{"formula": "As", "sg": "P63/mmc", "xc": "r²SCAN+D4", "energy of formation [eV/atom]": 0.04, "experiment": "As (yellow): formation enthalpy 14.6 kJ/mol, or 0.151 eV/atom (relative to gray arsenic)"}
{"formula": "GaAlSnTe", "sg": "Cc, #9", "xc": "r²SCAN+rVV10", "lattice thermal conductivity along a at 300 K by the Boltzmann equation in r2SCAN [W/(m K)]": 9.21, "lattice thermal conductivity along b at 300 K by the Boltzmann equation in r2SCAN [W/(m K)]": 8.29, "lattice thermal conductivity along c at 300 K by the Boltzmann equation in r2SCAN [W/(m K)]": 9.08, "free path beyond which half of the heat is carried at 300 K by the Boltzmann equation in r2SCAN [nm]": 138.8, "mean lattice thermal conductivity with one isotope of each element at 300 K by the Boltzmann equation in r2SCAN [W/(m K)]": 8.80, "share of the heat-carrying phonons' scattering that is by four-phonon collisions at 300 K by the Boltzmann equation in r2SCAN [%]": 11.4}